Calculated properties

Q: What does r2SCAN+rVV10 give for the band of the O-H stretch of weakly hydrogen-bonded OH bonded to two Zn (one mode per cell) at the reacting site after the step O-H* + O-MoO2Cl* → (O)2MoO2* + HCl (earlier: MoO2Cl2 binds at O-H and loses Cl as HCl) on InGaZnO<sub>4</sub> (amorphous, surface OH: 6.9 nm⁻²) (1.2 nm² cell) (remark: such values missed their lab check in r2SCAN+rVV10; one small patch, and a learned potential made the glass; the product may have lower forms; rough for a hydrogen-bonded group)?
A: The anharmonicity-corrected wavenumber (Morse model) is 3587 cm^-1.

Q: What does r2SCAN+rVV10 give for the band of the O-H stretch of hydrogen-bonded OH bonded to three Al (the 3rd highest in wavenumber of 3 such; one mode per cell) at the reacting site after the step O-H* + SiMe3(NMe2) → O-SiMe3* + HNMe2 on hydroxylated α-Al<sub>2</sub>O<sub>3</sub>(1-102) (4.1 terminal OH/nm², 4.1 bridging OH/nm²) (1.2 nm² cell) (remark: such values missed their lab check in r2SCAN+rVV10; the product may have lower forms; rough for a hydrogen-bonded group)?
A: The anharmonicity-corrected wavenumber (Morse model) is 2464 cm^-1.

Q: What does r2SCAN+rVV10 give for the band of the O-H stretch of hydrogen-bonded OH bonded to Hf (one mode per cell) at the reacting site before the step O-H* + MoO2Cl2 → O-MoO2Cl* + HCl on HfO<sub>2</sub> (amorphous, surface OH: 6.7 nm⁻²) (1.2 nm² cell) (remark: such values missed their lab check in r2SCAN+rVV10; one small patch, and a learned potential made the glass; rough for a hydrogen-bonded group)?
A: The anharmonicity-corrected wavenumber (Morse model) is 3440 cm^-1.

Task: estimate the r2SCAN+rVV10 result for the band of the antisymmetric N-H stretch of weakly hydrogen-bonded NH2 bonded to Ga (one mode per cell) at the reacting site after the step N-H* + HfCl4 → N-HfCl3* + HCl on saturated GaN(10-10) with one Ga–NH<sub>2</sub> bond per topmost Ga and one N–H bond per topmost N (1.0 nm² cell) (remark: the product may have lower forms; rough for a hydrogen-bonded group).
Answer: anharmonicity-corrected wavenumber (Morse model) 3367 cm^-1